Simulation summary

Task: estimate the HSE06 result for Ti3SnO8 [Immm].
Answer: HSE06 Fermi surface complexity factor for electrons 1.5, HSE06 electron effective mass along the lightest direction 0.65 mₑ, maximum eigenvalue of the electron effective mass tensor at the HSE06 level 5.58 mₑ, minimum vertical separation between the two lowest conduction bands near the CBM (HSE06) 0.18 eV, assured N_v*K* for electrons (HSE06) 1.5 and assured DOS mass m_d* for electrons from HSE06 1.24 mₑ

Task: estimate the HSE06 result for scheelite O4SmV (remark: without spin-orbit coupling).
Answer: HSE06 Fermi surface complexity factor for electrons 2.3, HSE06 electron effective mass along the lightest direction 1.93 mₑ, maximum eigenvalue of the electron effective mass tensor at the HSE06 level 5.42 mₑ, minimum vertical separation between the two lowest conduction bands near the CBM (HSE06) 0.00 eV, assured N_v*K* for electrons (HSE06) 2.2 and assured DOS mass m_d* for electrons from HSE06 3.43 mₑ

Q: What does HSE06 give for cadmium indium oxide (Cd2In2O5) [R3m, no. 160]?
A: The HSE06 Fermi surface complexity factor for electrons is 1, the HSE06 electron effective mass along the lightest direction is 0.20 mₑ, the maximum eigenvalue of the electron effective mass tensor at the HSE06 level is 0.21 mₑ, the minimum vertical separation between the two lowest conduction bands near the CBM (HSE06) is 1.98 eV, the assured N_v*K* for electrons (HSE06) is 1 and the assured DOS mass m_d* for electrons from HSE06 is 0.20 mₑ.

Q: What does HSE06 give for Ho3ScO6 [Ia-3] (remark: without spin-orbit coupling)?
A: The HSE06 Fermi surface complexity factor for electrons is 0.9, the HSE06 electron effective mass along the lightest direction is 0.61 mₑ, the maximum eigenvalue of the electron effective mass tensor at the HSE06 level is 0.61 mₑ, the minimum vertical separation between the two lowest conduction bands near the CBM (HSE06) is 0.71 eV, the assured N_v*K* for electrons (HSE06) is 0.9 and the assured DOS mass m_d* for electrons from HSE06 is 0.59 mₑ.

Task: estimate the HSE06 result for GaSb3O6 [Cmc21].
Answer: HSE06 Fermi surface complexity factor for electrons 1.3, HSE06 electron effective mass along the lightest direction 0.67 mₑ, maximum eigenvalue of the electron effective mass tensor at the HSE06 level 3.54 mₑ, minimum vertical separation between the two lowest conduction bands near the CBM (HSE06) 0.14 eV, assured N_v*K* for electrons (HSE06) 1.3 and assured DOS mass m_d* for electrons from HSE06 1.42 mₑ